Calculated properties

PET-OMat-S (machine-learned potential) predicts that SrSnWO<sub>6</sub> (space group No. 149) has a G<sub>VRH</sub> of 38.88 GPa, a polycrystalline Young's modulus (Hill) of 101.5 GPa, a C<sub>11</sub> of 201.8 GPa, a C<sub>12</sub> of 100.3 GPa, a C<sub>13</sub> of 47.81 GPa and a C<sub>33</sub> of 86.79 GPa. PET-OMat-S (machine-learned potential) predicts that NiAu<sub>7</sub> (space group No. 225) has a G<sub>VRH</sub> of 14.70 GPa, a polycrystalline Young's modulus (Hill) of 42.63 GPa, a C<sub>11</sub> of 150.3 GPa, a C<sub>12</sub> of 136.9 GPa, a C<sub>44</sub> of 24.70 GPa and a polycrystalline Poisson's ratio ν (Hill average) of 0.450. r²SCAN predicts that VP (space group No. 187) has a G<sub>VRH</sub> of 114.3 GPa, a polycrystalline Young's modulus (Hill) of 283.0 GPa, a C<sub>11</sub> of 254.7 GPa, a C<sub>12</sub> of 93.12 GPa, a C<sub>13</sub> of 153.0 GPa and a C<sub>33</sub> of 387.1 GPa. GGA-PBEsol gives Pb<sub>3</sub>MgSe<sub>4</sub> (space group No. 123) a G<sub>VRH</sub> of 29.36 GPa, a polycrystalline Young's modulus (Hill) of 74.57 GPa, a C<sub>11</sub> of 92.20 GPa, a C<sub>12</sub> of 54.34 GPa, a C<sub>13</sub> of 14.97 GPa and a C<sub>33</sub> of 133.2 GPa.